Compound  Symmetry  Theory  Theoretical band gap [eV]
SnLi2F6  R3  PBEsol  5.4
CuAg2Sc3  P-3m1  HISS  0.0